{"compound": "clean W(110) vs. a-Si3N4 bearing 4.3 NH2/nm² and 4.3 NH/nm²", "system": "initial uptake of triisobutylaluminium with no inhibitor, precursor gas at 10 Pa", "method": "transition-state theory on r2SCAN+rVV10 (no better than guessing on published processes)", "remark": "this method missed its lab check on sticking probabilities; first steps on ideal surfaces, not a film's selectivity; one patch of a glass that a learned potential made; the slab has a lower form; this approach missed its lab check on selectivity; uptake on Si3N4 is rough; uptake on W(110) may be too high", "log10 of the uptake rate on W(110) over that on Si3N4 (150 °C)": 0.0, "log10 of the uptake rate on W(110) over that on Si3N4 (350 °C)": 2.6}